DFT results

| crystal | space group | system | functional | result |
|---|---|---|---|---|
| SiSe2 | I-42d | +1.2% biaxial strain in the (001) plane | PBEsol | lowest optical phonon at the zone centre (negative if imaginary) 64.42 cm⁻¹; mean lattice thermal conductivity at 300 K 4.711 W/(m K); lattice thermal conductivity across the c axis at 300 K 4.486 W/(m K); lattice thermal conductivity along the c axis at 300 K 5.161 W/(m K); mean lattice thermal conductivity at 300 K with a single isotope of each element 4.902 W/(m K) |
| L10 NiFe | P4/mmm | +3% uniaxial strain along [100], other dimensions held | EAM (force field) | lowest optical phonon at the zone centre (negative if imaginary) 331.5 cm⁻¹ |
| InGeTe2 | R-3m | +0.5% uniaxial strain along [1-100] | r²SCAN | lowest optical phonon at the zone centre (negative if imaginary) 32.63 cm⁻¹ |
| Cd5S2SeTe2 | R3m | - | PET-OMat-S (machine-learned potential) | lowest optical phonon at the zone centre (negative if imaginary) 23.48 cm⁻¹; mean lattice thermal conductivity at 300 K 2.438 W/(m K); lattice thermal conductivity across the c axis at 300 K 2.677 W/(m K); mean lattice thermal conductivity at 300 K with a single isotope of each element 2.462 W/(m K) |
| zirconium titanium oxide (Zr3TiO8) | P-43m | - | rigid-ion Morse (force field) | lowest optical phonon at the zone centre (negative if imaginary) 32.24 cm⁻¹ |
| tungsten molybdenum carbide (W3Mo2C5) | P-6m2 | - | HSE06 | lowest optical phonon at the zone centre (negative if imaginary) 104.1 cm⁻¹ |
| gallium aluminum nitride (GaAl4N5) | Immm | uniaxially strained by +1.5% along [010] | r²SCAN | lowest optical phonon at the zone centre (negative if imaginary) 167.4 cm⁻¹; mean lattice thermal conductivity at 300 K 27.49 W/(m K); mean lattice thermal conductivity at 300 K with a single isotope of each element 27.64 W/(m K) |
| TiSSe | P6_3mc | - | HSE06+D3(BJ) | lowest optical phonon at the zone centre (negative if imaginary) 34.48 cm⁻¹ |
| Ba2PdSe | R-3m | - | MACE-MPA-0 (machine-learned potential) | lowest optical phonon at the zone centre (negative if imaginary) 62.31 cm⁻¹ |
| barium strontium tin germanide (BaSr3SnGe3) | Pmm2 | - | HSE06 | lowest optical phonon at the zone centre (negative if imaginary) 42.42 cm⁻¹ |
| Ta-Fe-Ir-Rh compound Ta2Fe2Ir3Rh | Fmmm | - | HSE06 | lowest optical phonon at the zone centre (negative if imaginary) 38.39 cm⁻¹ |
| ruthenium telluride (RuTe5) | Cmmm | pressure: 1.5 GPa | rVV10 | lowest optical phonon at the zone centre (negative if imaginary) -49.50 cm⁻¹ |
| barium cadmium gallium oxide (Ba2CdGa2O6) | C2/m | - | r²SCAN+D3(BJ)-ATM | lowest optical phonon at the zone centre (negative if imaginary) -46.30 cm⁻¹; mean electronic relative permittivity 3.939; long-wavelength refractive index (mean over directions) 1.985 |
| LuSbO4 | I41/a | - | PET-OMat-S+D3(BJ) (machine-learned potential) | lowest optical phonon at the zone centre (negative if imaginary) 23.76 cm⁻¹ |
| InVO4 | Cmcm | +0.8% uniaxial strain along [100] | r²SCAN | lowest optical phonon at the zone centre (negative if imaginary) 107.5 cm⁻¹; mean electronic relative permittivity 3.872; long-wavelength refractive index (mean over directions) 1.968 |
| lanthanum nickel germanide (LaNiGe) | P-6m2 | - | PET-OMat-S (machine-learned potential) | lowest optical phonon at the zone centre (negative if imaginary) 102.2 cm⁻¹ |